First-principles data

Compound & Symmetry & Method & Largest principal component of the Born dynamical charge on niobium [e] & Largest principal refractive index \\
\hline
tetragonal NbO2I & P4mm & derived from perturbation theory for the dielectric response (r2SCAN) & 9.78 & 2.41 \\